Simulation summary

hydroxylated alpha-Al2O3 (0001) carrying 15.3 × 10¹⁴ bridging OH/cm², band of the bend of OH bonded to two Al and Mo (the 3rd highest in wavenumber of 4 such; one mode per cell) at the reacting site after the step O-H* + MoOCl4 → O-MoOCl3* + HCl, in-plane cell area of 1.4 nm² by r2SCAN+rVV10 (remark: not checked against measurements; the product may have lower forms) -> IR intensity per cell with the field normal to the surface 2.8 km/mol
a-SiO2 surface at a coverage of 4.1 OH/nm², band of the Si-O stretch of OH bonded to Si (mixed with the motion of the slab's own bonds; bend of OH bonded to Si; the higher in wavenumber of 2 such; one mode per cell) at the reacting site after the step O-H* + O-SiH3* → (O)2SiH2* + H2 (earlier: SiH3(NiPr2) binds at O-H and loses NiPr2 as HNiPr2), in-plane cell area of 1.5 nm² by rev-vdW-DF2 (remark: not checked against measurements; one small patch, and a learned potential made the glass; the product may have lower forms) -> IR intensity per cell with the field normal to the surface 9.4 km/mol
(0001)-oriented β-Si3N4 with 6.0 NH2 and 6.0 NH surface species per nm², band of the free N-H stretch of hydrogen-bonded NH2 bonded to Hf and Si (one mode per cell) at the reacting site after the step N-H* + Hf(OMe)4 → N-Hf(OMe)3* + MeOH, in-plane cell area of 1.5 nm² by DFT-PBEsol (remark: not checked against measurements; the product may have lower forms; rough, from few k-points) -> IR intensity per cell summed over both in-plane directions 29 km/mol
bare Si(100), with buckled dimers (p(2×2)), band of the antisymmetric C-H stretch of CH3 bonded to N (the lower in wavenumber of 2 such; one mode per cell) at the reacting site after the step Hf(NEtMe)4 → Hf(NEtMe)3* + NEtMe*, 1.2 nm² cell by rev-vdW-DF2 (remark: not checked against measurements; the product may have lower forms) -> IR intensity per cell with the field normal to the surface 3.5 km/mol